Computed values

## HfZrO4 (space group P-4m2), +2% uniaxial strain along [001]
DFT (PBE) results
remark: without LO-TO splitting
highest-frequency Γ mode without LO–TO splitting: 641 cm^-1